Calculated properties

Formula & Symmetry & Case & Method & Remark & Result \\
\hline
(11-20)-cut slab of B4 (wurtzite, P63mc) AlN with 8 cationic layers and vacuum on both sides & - & adsorbate-free & r2SCAN+rVV10 & not checked against measurements & average bond distance in metal layer 1 counting inward from the surface (mean of top and bottom) 1.807 Å; average bond distance in metal layer 2 counting inward from the surface (mean of top and bottom) 1.883 Å; average bond distance in metal layer 3 counting inward from the surface (mean of top and bottom) 1.893 Å; average bond distance in metal layer 4 counting inward from the surface (mean of top and bottom) 1.887 Å \\
gas-phase reaction GaMe2(Me-amd) → GaMe2 + Me-amd & - & Me-amd: N,N'-dimethylacetamidinato & ωB97M(2)//PBE0-D3(BJ) & not checked against measurements & bond strength as the dissociation enthalpy at T = 298 K 414.8 kJ mol⁻¹ \\
germanium atom replacing sulfur in a free-standing 2H-MoS2 monolayer & - & - & r2SCAN+rVV10 & such values missed their lab check & (-2/-1) level relative to the valence band maximum 2.09 eV; (-2/-1) level's depth below the conduction band minimum -0.32 eV; (-1/-2) charge transition level relative to the vacuum level -4.07 eV \\
monoclinic hafnia & No. 14 & Ti_Hf, spin magnetic moments of 0 and 1 μB in charge states 0 and -1, respectively & r2SCAN & the host also self-traps holes; such barriers missed their lab check, and real ones can be far lower & classical activation energy for hole capture at charge -1, from the CC diagram 1.92 eV; Marcus activation energy for hole capture by the defect in charge state -1 1.61 eV \\
Mo & Im-3m & Ge on Mo's site at the top of the slip by 1/2[1-11] on (110) & RPBE on r2SCAN geometries & not checked against measurements & E_seg at the site nearest the fault plane, negative for binding -0.669 eV \\
perovskite CaTiO3 with 1 Y for Ti and 1 Nb for Ti in 8 formula units & - & lowest arrangement found, stress-free, space group P1, pseudocubic axes a ≤ b ≤ c & PBEsol & not checked against measurements & unit-cell dimension a 3.854 Å; b 3.860 Å; c 3.880 Å; V_cell/Z 57.71 Å^3; mean bridging-anion bond angle between neighbouring octahedra 150.3 degrees; maximum absolute deviation of the lattice angles α, β, γ from 90° 1.5 degrees \\
*SiH3Cl → *SiH3 + *Cl on TaSi2(10-12) (Si-terminated) & - & - & optB88-vdW//rev-vdW-DF2 & the same calculation in rev-vdW-DF2 missed its lab check; it probably has a faster way to split & transition-state energy relative to the adsorbed reactant 0.30 eV; saddle-point energy with respect to the gaseous reactant -0.50 eV \\
clean Ru(0001) & - & C atom (in C14H16Ru; bonded to 2 C and Ru, and to 2 Ru of the surface) of reacted Ru(EtCp)2 (split into C14H16Ru (on Ru) and 2 × H (on Ru)), surface coverage 0.99 nm⁻² & PBEsol ΔSCF on r2SCAN+rVV10 geometries & its lab check passed, but had no case like this; other products may be lower & C 1s XPS peak position on a Fermi-referenced binding-energy scale calibrated with one measured line 284.49 eV \\